First-principles data

Compound  Space group  Theory  Bulk modulus [GPa]
BiLaO4  C2/c  GGA-PBEsol  119
AlGaNiPd  P4mm  GGA-PBEsol  171
PdBaGeSi2  I4mm  SevenNet-l3i5 (machine-learned potential)  70
In2AuBaGe  I4mm  GGA-PBEsol  58